DFT results

## Co$_2$Fe$_3$Ni [P4/mmm, No. 123]
EAM (force field) results
remark: without LO-TO splitting
top zone-centre optical mode: 282 cm-1

## HfZr [P$\bar{6}$m2, No. 187], at 4.5 GPa
PBE results
V/N: 22.0 Å3/atom

## Mg3FeF8 [Cmmm]
HSE06 results
maximum local spin moment: 3.741 μB

## InN$_3$Sc$_2$ [P4/mmm, No. 123]
PBEsol results
formation enthalpy: -1.28 eV per atom

## ZnGe2HfO5 [P3m1]
rVV10 results
crystal density: 5.688 g/cm3
mean nearest-neighbour (NN) spacing: 2.046 Å
a: 3.250 Å
average distance from the Hf site to its 6 nearest neighbors: 2.117 Å

## B$_2$FeNi [Amm2, No. 38], +1% biaxial strain in the (001) plane
PBEsol results
V/N: 7.9 Å3/atom

## MoSSe, nanosheet, -2% biaxial strain in its plane
PBE results
remark: doubtful
IP: 5.14 eV

## ScSbTe3, sheet
AM05 results
remark: doubtful
IP: 4.40 eV

## Sr3ZrHf2O9 [P4/mmm], -3% biaxial strain in the (001) plane
PBEsol results
V/N: 13.3 Å3/atom

## GaP
LAK results
Voigt–Reuss–Hill shear modulus: 55.99 GPa
Young's modulus (Voigt–Reuss–Hill average): 136.2 GPa
elastic constant C$_{11}$: 132.4 GPa
elastic constant C$_{12}$: 53.69 GPa
elastic constant C$_{44}$: 70.89 GPa
experiment: shear modulus 56.5 GPa, Young's modulus 142.9 GPa (zincblende, isotropic polycrystal average), C11 141.2 GPa (single crystal, 300 K), C12 62.53 GPa (zincblende, single crystal, 300 K, n-type, 1-8e16 cm-3), C44 70.47 GPa (zincblende, single crystal, 300 K, n-type, 1-8e16 cm-3)

## HfN$_3$TaZr [P3m1, No. 156], at 5 GPa
PBE results
V/N: 11.3 Å3/atom

## C$_3$W$_2$Zr$_2$ [R3m, No. 160]
r2SCAN results
V/N: 12.7 Å3/atom

## B$_2$NP [R3m, No. 160]
PET-OMat-S (machine-learned potential) results
V/N: 8.8 Å3/atom

## S$_6$TiZr$_2$, nanosheet
PBEsol results
electron affinity: 5.60 eV

## MgMnSe2 [P-4m2]
PBE results
a: 4.176 Å
c: 5.910 Å
crystal density: 3.821 g/cm3
mean nearest-neighbour (NN) spacing: 2.543 Å
minimum distance from Se to its nearest neighbors: 2.527 Å
distance from selenium to the furthest atom in its first coordination sphere: 2.590 Å

## CoFePd [I4mm, No. 107]
LDA results
D(E) averaged from about 0.2 eV below to about 0.2 eV above E$_F$: 0.982 states/eV per atom
mean Fermi speed: 2.895 10⁵ m/s
spin polarization near the Fermi level: -57.99 %
maximum local spin moment: 2.663 μB

## hexagonal MoP, +1.12% shear strain between [1-100] and [11-20]
CHGNet 0.3.0 (machine-learned potential) results
frequency of the lowest Γ-point optical mode (negative values denote imaginary frequencies): 253.0 cm-1

## ClNPd$_2$ [P$\bar{4}$m2, No. 115], on the lattice of Pt2NCl
PBEsol results
bulk modulus B$_0$: 118 GPa

## Cs3Bi [Fm-3m]
LDA results
calculated VBM–CBM gap: 0.54 eV
experiment: band gap 0.55 eV (β)

## FeMgO$_2$ [R$\bar{3}$m, No. 166]
PBE results
remark: doubtful: it includes the strain energy of another functional's geometry
formation enthalpy: -1.87 eV per atom

## C$_2$GeSn$_3$ [P3m1, No. 156], -3.6% biaxial strain in the (0001) plane, other dimensions held
PBEsol results
D(E) averaged from about 0.4 eV below to about 0.4 eV above E$_F$: 0.251 states/eV per atom
⟨σ$_∥$⟩ (tension positive): -7.680 GPa

## Ga$_2$O$_4$Zn, nanosheet
HSE06 results
calculated min. direct gap: 2.321 eV

## 4H-SZn, started as P63mc (form 2)
WC results
remark: doubtful: the k-mesh, or the interpolation on it, may be too coarse
formation enthalpy: -0.83 eV per atom
experiment: SZn (phase not stated): formation enthalpy -49.17 kcal/mol (298 K)

## Bi$_2$Pd$_3$Se$_2$ [C2/m, No. 12], +2% biaxial strain in the (100) plane, other dimensions held
LDA results
D(E) averaged from about 0.4 eV below to about 0.4 eV above E$_F$: 0.344 states/eV per atom
ΔE vs. the undeformed cell: 7.970 meV per atom
⟨σ$_∥$⟩ (tension positive): 2.887 GPa